Simulation summary

| Crystal | Symmetry | Case | Theory | Remark | Result |
|---|---|---|---|---|---|
| Hf2MoCo6Al3 | P4/mmm | on the lattice of Ti2MoCo6Al3 | PBEsol | - | near-Fermi-level density of states (DOS, window half-width ≈ 0.4 eV) 0.795 states/eV per atom; near-E_F spin polarization -0.54 %; largest local magnetic moment (spin contribution) 0.341 μB |
| Pb3GeSe4 | R-3m, no. 166 | - | r²SCAN+rVV10 | - | mean atomic volume 29.9 Å^3/atom |
| CoCu2 | P-3m1, no. 164 | biaxially strained by -3% in the (0001) plane | PBEsol+SOC | - | net magnetization 0.46 μB/atom |
| alpha-PbO | P4/nmm | +2% uniaxial strain along [100], other dimensions held | HSE06 | doubtful | hole effective mass (harmonic mean over directions) 2.007 m0 |
| Ta3Ni4 | I4/mmm, no. 139 | - | MS-B86bl | - | near-Fermi-level density of states (DOS, window half-width ≈ 0.2 eV) 0.497 states/eV per atom |
| C5H10N2O5 | C2/c, no. 15 | - | HSE06+D3(BJ) | - | calculated lowest direct bandgap 6.412 eV |
| LaIr2Ga2 | I4/mmm, no. 139 | - | SevenNet-l3i5 (machine-learned potential) | - | lowest zone-centre optic mode frequency (negative when imaginary) 48.76 cm-1 |
| Cu2Cr3VS8 | R-3m, no. 166 | - | PBEsol | - | transverse acoustic velocity v_T in polycrystalline form 2.911 km s⁻¹; Debye temperature from elastic wave velocities 384.3 K |
| Au2CuSn4 | R-3m, no. 166 | - | PBEsol | without LO-TO splitting | highest-frequency Γ mode without LO–TO splitting 202 cm-1 |
| WRu6 | Immm, no. 71 | - | PET-OMAD-S (machine-learned potential) | - | mean atomic volume 13.9 Å^3/atom |
| HfIrAg | Cmcm | on the lattice of HfIrCu | r²SCAN+rVV10 | - | calculated energy band gap 0.00 eV |
| C16H8F6O6S2 | P-1, no. 2 | P = 1 GPa | r²SCAN+D3(BJ) | doubtful | hole effective mass (harmonic mean over directions) 2.292 m0 |
| CoCuBi | F-43m, no. 216 | - | optPBE-vdW | - | E_f 0.60 eV atom⁻¹ |
| MgNi2 | Pnma, no. 62 | - | HISS | - | near-Fermi-level density of states (DOS, window half-width ≈ 0.4 eV) 0.416 states/eV per atom |
| NbSBr2 | C2 | - | LDA | - | mean atomic volume 24.4 Å^3/atom |
| Ni4ZnO8 | R-3m, no. 166 | - | CHGNet 0.3.0 (machine-learned potential) | - | C44 18.30 GPa; ν_H 0.306; longitudinal wave velocity of the polycrystalline aggregate 4.721 km s⁻¹; transverse acoustic velocity v_T in polycrystalline form 2.494 km s⁻¹; Debye temperature from elastic wave velocities 376.1 K |